Calculated properties

According to HSE, Si on Hf's site next to Si on Hf's site in HfZrO4 in Pc (polar orthorhombic phase, Hf and Zr in alternate (001) planes, charge +1, spin 1/2, about C1 symmetry, nucleus: Zr with 7 O at 2.04 to 2.33 Å, 2.33 Å from the atom with the most spin) (remark: a lower, rearranged state exists; the isotropic part is numerically unsure by about 3 MHz; the isotropic part lacks core polarization) has a principal ⁹¹Zr hyperfine value (smallest in size) of 6.33 MHz, a principal ⁹¹Zr hyperfine value (middle in size) of 6.87 MHz and a principal ⁹¹Zr hyperfine value (largest in size) of 7.75 MHz. At the rev-vdW-DF2 level, CH3 on PF3-covered, Al-terminated RuAl(100) (PF3 coverage 1.9 nm⁻²) (surface cell area 1.07 nm²) shows a net Bader charge on the adsorbate of -0.75 e, a work function change on adsorption of 0.19 eV and a highest harmonic wavenumber of the adsorbate of 2974 cm-1. According to ωB97M-V//ωB97X-D3(BJ), the protonolysis reaction YCl3 + CH3CH(CH3)OH → Y(CH3CH(CH3)O)Cl2 + HCl in the gas phase (remark: this method missed its lab check on transition metals' reaction enthalpies) has a reaction enthalpy at 298 K of 27.0 kJ/mol, a Gibbs energy of reaction at 100 °C and 1 bar of 31.5 kJ/mol, a Gibbs energy of reaction at 200 °C and 1 bar of 33.4 kJ/mol, a Gibbs energy of reaction at 300 °C and 1 bar of 35.2 kJ/mol and a Gibbs energy of reaction at 400 °C and 1 bar of 37.0 kJ/mol. According to B3LYP-D4/C-PCM, the second transition state for hydrolysis of the Ge–Si bond in the SiGe cluster model Ge(SiH3)(OH)2-SiH3 in water (4 further explicit waters, in pure water, associative path; at this point: Ge-Si breaks) has a Ge-Si distance (bond to the leaving group) of 3.594 Å and a magnitude of the imaginary frequency of 55 cm-1.